We ran r2SCAN with HSE06 band edges on Se substituting for P (SeP) in pyrite PtP2 (at the defect's most favorable μ limit) (remark: further charges may be stable) and found that its defect formation energy ΔH_D,q (q = +1, E_F = E_V) is -0.22 eV and its defect formation energy ΔH_D,q (q = 0, E_F = E_V) is 1.33 eV.

When a native Ca interstitial (Ca_{i}) in orthorhombic CaGa2O4 (space group Pna21, no. 33) (at the defect's most favorable μ limit) is calculated with r2SCAN with HSE06 band edges (remark: further charges may be stable), the defect formation energy ΔH_D,q (q = +2, E_F = E_V) is -4.38 eV, the defect formation energy ΔH_D,q (q = +1, E_F = E_V) is 0.34 eV and the defect formation energy ΔH_D,q (q = 0, E_F = E_V) is 5.17 eV.

When As vacancy in CaZn2As2 (space group P-3m1) (in the growth that favours it most) is calculated with r2SCAN with HSE06 band edges, the defect formation energy ΔH_D,q (q = +2, E_F = E_V) is 2.20 eV, the defect formation energy ΔH_D,q (q = +1, E_F = E_V) is 1.53 eV, the defect formation energy ΔH_D,q (q = 0, E_F = E_V) is 2.31 eV and the defect formation energy ΔH_D,q (q = -1, E_F = E_V) is 3.26 eV.

When a Hg-on-Al antisite defect (HgAl) in tetragonal AgHg2AlTe4 (space group I-42m, no. 121) (at the defect's most favorable μ limit) is calculated with r2SCAN+rVV10 with HSE06 band edges, the defect formation energy ΔH_D,q (q = 0, E_F = E_V) is 0.71 eV and the defect formation energy ΔH_D,q (q = -1, E_F = E_V) is 0.84 eV.

We ran r2SCAN with HSE06 band edges on Li substituting for Mg (LiMg) in orthorhombic CaMgSi (space group Pnma, no. 62) (at the defect's most favorable μ limit) and found that its defect formation energy ΔH_D,q (q = 0, E_F = E_V) is 0.03 eV and its defect formation energy ΔH_D,q (q = -1, E_F = E_V) is 0.04 eV.

When Si substituting for Sb (SiSb) in trigonal Mg4Sb2O9 (space group P-3c1, no. 165) (at the defect's most favorable μ limit) is calculated with r2SCAN with HSE06 band edges (remark: further charges may be stable), the defect formation energy ΔH_D,q (q = 0, E_F = E_V) is 2.86 eV and the defect formation energy ΔH_D,q (q = -1, E_F = E_V) is 5.05 eV.

We ran r2SCAN with HSE06 band edges on Mg on Al's site in CuPt-ordered GaAlAs2 (space group R3m) (in the growth that favours it most) and found that its defect formation energy ΔH_D,q (q = 0, E_F = E_V) is 1.22 eV and its defect formation energy ΔH_D,q (q = -1, E_F = E_V) is 1.26 eV.

When a native Se interstitial (Se_{i}) in orthorhombic CdBeSe2 (space group Pna21, no. 33) (at the defect's most favorable μ limit) is calculated with r2SCAN with HSE06 band edges, the defect formation energy ΔH_D,q (q = +2, E_F = E_V) is 1.38 eV, the defect formation energy ΔH_D,q (q = +1, E_F = E_V) is 1.66 eV, the defect formation energy ΔH_D,q (q = 0, E_F = E_V) is 2.18 eV, the defect formation energy ΔH_D,q (q = -1, E_F = E_V) is 5.05 eV and the defect formation energy ΔH_D,q (q = -2, E_F = E_V) is 7.51 eV.